First-principles data

- alpha-Al2O3, germanium–lanthanum defect pair (GeAl–LaAl), charge 0, spin 1/2, about C1 symmetry, nucleus: Ge with 6 O at 1.94 to 2.15 Å, part of the defect and with the most spin: DD-PBE0 on HSE06 geometries (remark: this charge is never the stable one; the isotropic part lacks core polarization) isotropic ⁷³Ge hyperfine constant -1539 MHz, anisotropic ⁷³Ge hyperfine coupling constant b (A∥ = a + 2b) -3.60 MHz